Ta2CN (space group P4/mmm, #123)
functional: DFT (r2SCAN)
per-atom electron population of the occupied Ta(5d) states: 3.3
centroid of the occupied Ta 5d PDOS (EF = 0): -4.76 eV
per-atom electron population of the occupied C(2p) states: 3.4
centroid of the occupied C 2p PDOS (EF = 0): -5.30 eV
per-atom electron population of the occupied N(2p) states: 4.1
centroid of the occupied N 2p PDOS (EF = 0): -6.85 eV

Ba2PtSn3 (space group Pmm2, #25)
functional: DFT (r2SCAN)
per-atom electron population of the occupied Ba(5p) states: 6.0
centroid of the occupied Ba 5p PDOS (EF = 0): -13.81 eV
per-atom electron population of the occupied Pt(5d) states: 9.3
centroid of the occupied Pt 5d PDOS (EF = 0): -2.83 eV
per-atom electron population of the occupied Sn(5s) states: 1.5
centroid of the occupied Sn 5s PDOS (EF = 0): -7.39 eV

Ta4Ga2C (space group Pbam, #55)
functional: DFT (r2SCAN)
per-atom electron population of the occupied C(2p) states: 3.3
centroid of the occupied C 2p PDOS (EF = 0): -4.71 eV

NdBiO4 (space group P2/c, #13)
functional: DFT (r2SCAN)
per-atom electron population of the occupied O(2p) states: 4.9
occupied O 2p band center relative to the valence band maximum: -1.73 eV

SrCuIn (space group C2/m)
functional: DFT (r2SCAN)
per-atom electron population of the occupied Cu(3d) states: 9.8
centroid of the occupied Cu 3d PDOS (EF = 0): -2.89 eV
per-atom electron population of the occupied In(5s) states: 1.5
centroid of the occupied In 5s PDOS (EF = 0): -5.24 eV
per-atom electron population of the occupied In(5p) states: 2.7
centroid of the occupied In 5p PDOS (EF = 0): -2.07 eV

ZrTi2AgC (space group P4/mmm)
functional: DFT (r2SCAN)
per-atom electron population of the occupied C(2p) states: 3.4
centroid of the occupied C 2p PDOS (EF = 0): -3.44 eV

BiSb3Te6 (space group Cm, #8)
functional: r²SCAN+rVV10
per-atom electron population of the occupied Bi(6s) states: 2.0
occupied Bi 6s band center relative to the valence band maximum: -11.17 eV
per-atom electron population of the occupied Bi(6p) states: 2.6
per-atom electron population of the occupied Sb(5s) states: 1.9
occupied Sb 5s band center relative to the valence band maximum: -9.11 eV
per-atom electron population of the occupied Sb(5p) states: 2.7

Ba3ScIr2O9 (space group P-3m1, #164)
functional: DFT (r2SCAN)
per-atom electron population of the occupied O(2p) states: 5.0
centroid of the occupied O 2p PDOS (EF = 0): -3.86 eV